First-principles data

compound; space group; theory; result
HfMn2Al5; I4/mmm; r2SCAN; "avg. Bader vol. (Hf) 17.0 Å3; avg. Bader vol. (Mn) 16.4 Å3; avg. Bader vol. (Al) 14.3 Å3"
MgCo2Ga2; P4/mbm; r2SCAN; "first-neighbor distance r(Co–Ga) 2.44 angstrom; first-neighbor distance r(Mg–Co) 2.68 angstrom"
NaLi2InBr6; R3; HSE06; "calculated minimum vertical gap between the valence and conduction bands 3.88 eV; calculated band-gap energy (incl. SOC) 3.71 eV; calculated smallest direct gap including spin–orbit coupling (SOC) 3.72 eV"
C2H3AgN3O4Re; P-1; r²SCAN+rVV10; calculated density 4.33 g/cc